First-principles data

[AM05] KLi2Sb (potassium lithium antimonide) (R-3m): CBM effective mass = 0.20 m0